Computed values

crystal; space group; case; method; remark; formation enthalpy [eV]
SnGe15; P3m1, no. 156; neutral vacancy on the germanium sublattice (site 1 of 15), 48-atom supercell, Sn-rich conditions; DFT (PBEsol); doubtful; 2.02